GGA-PBEsol gives the (010) surface of HfNiGeSi (P21/m) (3.7 Å film) a theoretical bandgap energy of 0.00 eV.
DFT-LDA gives shandite-type Co$_3$Pb$_2$S$_2$ (R-3m) an electronic density of states near the Fermi level (within about 0.4 eV) of 0.888 states/eV per atom, a largest on-site spin moment of 0.000 μ_B and a spin polarisation in the vicinity of the Fermi level of 5.15 %.
SCAN predicts that rhombohedral ordered Ga$_{0.75}$Al$_{0.25}$P$_{0.75}$As$_{0.25}$ (R3m) (remark: doubtful: it includes the strain energy of another functional's geometry) has a formation energy from the elements of -0.50 eV per atom.
HSE gives the rhombohedral ordered In$_{0.75}$Ga$_{0.25}$N(11-20) surface (R3m) (5.2 Å thick layer) a theoretical E$_g$^dir of 1.425 eV.